Calculated properties

r2SCAN+rVV10 gives one triplet O2 molecule in As2Se3 in non-crystalline form (closest guest–host pair O···Se at 2.81 Å, in one cell's bottleneck centred 1.79 Å from the nearest atom of the glass without the guest) (remark: a learned potential made the glass; the search can miss sites where the gas takes an electron or reacts; a lower path may be missing; the top is approximate, as no saddle converged) a length of the diffusive jump over the energy barrier of 1.6 Å, a Δr_max of the glass atoms (initial to final state of the jump) of 0.7 Å, a ΔE‡ for that one hop from the shallower to the deeper site (coarser settings) of 0.00 eV and an activation energy for that single hop out of the deeper well (coarser computational settings) of 0.14 eV.